r2SCAN+rVV10 run on amorphous SiO2 with a surface OH density of 4.1 nm⁻², etch step (*O)3SiF + H2O(g) + H2O(g) → (*O)2SiF(OH) + *OH + H2O(g) (H2O breaking the Si-O back bond, with a second H2O as the proton's relay), at the Si that starts bonded to F at 1.58, O at 1.60, O at 1.61 and O at 1.63 Å, whose 1.61 Å bond breaks, 1.45 nm² cell (remark: not checked against measurements; one patch of a glass that a learned potential made; one site of one small amorphous model; other bonds change too; the reference surface relaxed to a lower form; the surface is metastable, as it has a lower form) finished: reaction energy (from the separated reactants to the separated products) = -1.34 eV, reaction energy (from the separated reactants to the adsorbed products, before desorption) = -1.90 eV, desorption energy of the gaseous product = 0.56 eV
optB86b-vdW run on antiparallel-stacked SnSe2 bilayer (interlayer sliding, AbC AcB → AbC BaC), sites lettered from the bottom, anions in capitals (remark: not checked against measurements; sensitive to the choice of valence shells) finished: energy of a shear domain wall (Frenkel-Kontorova model) = 0.804 eV/nm, energy of a tensile domain wall (Frenkel-Kontorova model) = 1.303 eV/nm, width of a tensile domain wall (Frenkel-Kontorova model) = 4.92 nm
rev-vdW-DF2 run on Ti(CH3CH(CH2)O)(CH3CH(CH3)O) adsorbed on Si/Ti-terminated C54-TiSi2(131) (axes a < b < c) finished: longest C-O bond length within the adsorbate = 1.46 Å
r2SCAN meta-GGA run on cubic CoSi2 [Fm-3m], Cu diffusing interstitially finished: Bader charge of Cu (in the lowest state) = -0.74 e, magnetic moment of Cu (in the lowest state) = 0.0 μB, relaxation volume (in the lowest state) = 6.3 Å³, shortest Cu-Si distance (in the lowest state) = 2.39 Å, shortest Cu-Co distance (in the lowest state) = 2.54 Å
r2SCAN meta-GGA run on SiC (polytype 4H, P63mc) with 7.6×10²⁰ cm⁻³ of Ge impurities at 1.56% occupancy of the Si sublattice, periodic array of neutral dopants, site beside 4 C (hexagonal), at the undoped r2SCAN lattice, site symmetry 3m, no spin-orbit coupling (remark: not checked against measurements; another form is close in energy, and other methods may prefer it) finished: number of free carriers per dopant in the host's bands = 0.00
DD-RSH-CAM run on zinc-blende GaAs, Ag_i (remark: a lower state may be missing; this method missed its lab check) finished: highest stable charge = 1 e, lowest stable charge = 0.00 e
rev-vdW-DF2 run on Hf in place of one Ir atom 0.7 Å below the stepped Ir(211) surface (remark: this method missed its lab check on pure metals) finished: substitution energy (Hf taken from solid Hf, Ir returned to solid Ir) = -3.04 eV, segregation energy (from the like site 4.6 Å deep, negative if this site is favored) = -0.78 eV
dielectric-dependent range-separated hybrid r2SCAN run on Te-substitutional Bi in freestanding ML 2H-MoTe2 finished: most stable charge with Fermi level in mid gap = -1 e, highest stable charge = 1 e, lowest stable charge = -1 e
LAK on r2SCAN geometries run on amorphous In-Ga-Zn oxide (In:Ga:Zn = 3:2:1), Ga atom (bonded to 4 O; 3.47 Å from the defect) at interstitial H (charge -1; as a hydroxyl; nearest metals Zn at 2.3 Å, Ga at 2.5 Å, In at 2.7 Å, In at 2.7 Å and In at 2.7 Å) (remark: such values missed their lab check; a learned potential made the glass; it may ionize in a larger cell; metals trap two of the electrons, and in HSE06 such forms are almost never as stable as charge +1; includes a lasting rearrangement of the glass) finished: quadrupole coupling C_Q of ⁷¹Ga = -15.3 MHz
B3LYP-D4/C-PCM run on second transition state in the aqueous cleavage of the Si-H bond of Si(GeH3)(SiH3)(OH)-H (a cluster model of SiGe) by HF, 3 further explicit waters, etchant at 1 mol/L, associative path; at this point: Si-H breaks and H transfer finished: Si-H distance (bond to the leaving group) = 1.805 Å, magnitude of the imaginary frequency = 966 cm-1
HSE06 hybrid DFT run on W on Ga's site with added F near the interface of amorphous Al2O3 on amorphous InGaZnO4, 2.4 Å into the amorphous InGaZnO4 from interface 1 (remark: one site in one model; includes a wider rearrangement of the stack; not checked against measurements) finished: passivation reaction energy (negative if exothermic) exchanging atoms with F2 molecules (Fermi level at mid-gap of amorphous InGaZnO4) = -3.11 eV, passivation reaction energy (negative if exothermic) from HF, releasing 1/2 H2 (Fermi level at mid-gap of amorphous InGaZnO4) = -0.20 eV
optB88-vdW//r2SCAN+rVV10 run on clean TiN (100) facet, reaction [C5H4N]* + MoO2Cl2 → Cl* + [C5H4N]MoO2Cl* at a full inhibitor layer of pyridine (bound by pyridine → C5H4N* + ½ H2; 4.5 per nm²), 1.78 nm² cell (remark: not checked against measurements; from a constrained structure, not a true saddle; the top may be a constrained point on the way into the layer) finished: transition-state energy (relative to the separated reactants) = 1.02 eV
PBEsol on rescaled r2SCAN geometries run on tetragonal Al3Ti [I4/mmm], C diffusing interstitially (remark: not checked against measurements) finished: migration barrier for diffusion within the (001) plane (without zero-point energy) = 2.11 eV, migration barrier for diffusion within the (001) plane (with zero-point energy from r2SCAN) = 2.06 eV
LAK on r2SCAN geometries run on amorphous oxide with a metal composition of In:Ga:Zn = 1:3:6, Ga atom (neighbours O at 1.82, 1.84 and 1.88 Å; nearest metal Ga at 2.72 Å; 2.82 Å from the defect) with the most spin in its sphere at an O vacancy holding one H (charge 0; as H on metal; the missing O was bonded to 1 Ga and 3 Zn; nearest metals Ga at 1.8 Å, Zn at 1.9 Å, Zn at 2.4 Å, Zn at 2.7 Å and Ga at 2.9 Å) (remark: not checked against measurements; a learned potential made the glass; it may ionize in a larger cell; the isotropic part lacks core polarization; this form is never the stable one in HSE06) finished: isotropic ⁶⁹Ga hyperfine coupling = 1350 MHz, principal ⁶⁹Ga hyperfine value (smallest in size) = 1296 MHz, principal ⁶⁹Ga hyperfine value (middle in size) = 1300 MHz, principal ⁶⁹Ga hyperfine value (largest in size) = 1455 MHz
r2SCAN meta-GGA run on V_O+H complex in a-GaZnO with Ga:Zn = 1:5, charge 0, with H bonded to Zn at 1.65 Å, Zn at 1.73 Å, and 2.56 Å from the nearest O (remark: a learned potential made the glass) finished: Bader charge of H = -0.39 e
HSE06 on r2SCAN geometries run on non-crystalline InGaZnO4 formed by cooling at 3 kelvin per picosecond, O atom (bonded to 1 In, 1 Ga and 1 Zn; 2.94 Å from the defect) at an O vacancy (charge 0; the missing O was bonded to 2 Ga and 1 Zn; nearest metals Zn at 1.4 Å, Ga at 1.6 Å, Ga at 2.6 Å, Ga at 3.2 Å and Zn at 3.5 Å) (remark: such values missed their lab check; a learned potential made the glass; the sign means little, as η is near 1) finished: quadrupole coupling C_Q of ¹⁷O = 4.75 MHz
rev-vdW-DF2 with HSE06 band edges run on monoclinic ZrHfO4 [P2_1], B_Zr, an ordered alloy, with the pure elements as reservoirs (remark: not checked against measurements) finished: formation energy with Fermi level in mid gap = 5.25 eV, most stable charge with Fermi level in mid gap = -1 e
HISS run on hexagonal GaN, Au_Ga, net spin 3 μB at charge +1 and 2 μB at charge 0 (remark: such values missed their lab check) finished: vertical emission energy if radiative (electron capture at charge +1) = 2.50 eV, vertical photoionization energy (electron release from charge 0) = 3.44 eV, vertical emission energy if radiative (hole capture at charge 0) = 0.62 eV, vertical photoionization energy (hole release from charge +1) = 1.56 eV
CCSD(T)//ωB97X-D3(BJ) run on gas-phase dissociative electron attachment e⁻ + SnMe → Sn⁻ + CH3 (remark: not checked against measurements) finished: thermochemical threshold energy at 0 K = 0.98 eV
HSE06 hybrid DFT run on Sr-Zr co-doped wurtzite AlN with 12.5% Sr and 12.5% Zr on the cation sites, stress-free, one quasi-random Al36Sr6Zr6N48 cell (remark: this method missed its lab check) finished: calculated band gap (counting any defect levels) = 2.34 eV
HSE06+rVV10 on r2SCAN+rVV10 geometries run on one Al atom on an ideal, vacancy-free GaSe ML membrane (freestanding) (remark: the same calculation in r2SCAN+rVV10 missed its lab check; may not be converged) finished: binding energy (at its deepest site, against the free atom, positive if bound) = 0.85 eV
ωB97M-V//r2SCAN+rVV10 run on amorphous Ta2O5 with 4.7 OH/nm², reaction O-[C3H9Si]* + Ru(EtCp)2 → O-Ru(EtCp)* + [C3H9Si]EtCp (Ru(EtCp)2 = bis(ethylcyclopentadienyl)ruthenium) at a full inhibitor layer of (dimethylamino)trimethylsilane (bound by SiMe3(NMe2) + H* → SiC3H9* + C2H7N; 3.9 per nm²), 1.27 nm² cell (remark: not checked against measurements; from a constrained structure, not a true saddle; one patch of a glass that a learned potential made; the slab has a lower form) finished: transition-state energy (relative to the separated reactants) = 5.72 eV
optB88-vdW//r2SCAN+rVV10 run on amorphous HfO2 with 6.7 OH/nm², reaction O-H* + Hf(NMe2)4 → O-Hf(NMe2)3* + HNMe2 (Hf(NMe2)4 = tetrakis(dimethylamido)hafnium) at a full inhibitor layer of trimethoxy(phenyl)silane (bound by SiPh(OMe)3 + H* → SiC8H11O2* + CH4O; 2.5 per nm²), less one molecule per cell,, 1.19 nm² cell (remark: not checked against measurements; a higher saddle may lie on the way; a surface atom is drawn up, over an unknown barrier; an unconfirmed saddle; one patch of a glass that a learned potential made; the reference layer relaxed to a lower form) finished: transition-state energy (relative to the separated reactants) = -0.37 eV, activation barrier (from the adsorbed state) = 0.88 eV, shift of the transition-state energy by the inhibitor (inhibited less uninhibited surface, each at its best site) = 1.65 eV
ωB97M-V//ωB97X-D3(BJ) run on gas-phase reaction MoH2Cl3⁻ → MoH2Cl2 + Cl⁻ (remark: not checked against measurements) finished: dissociation energy at 0 K = 2.34 eV